Computed values

MgPbS2 (R3m) by WC -> lowest Γ-point phonon frequency excluding acoustic modes (imaginary reported as negative) 28.03 cm^-1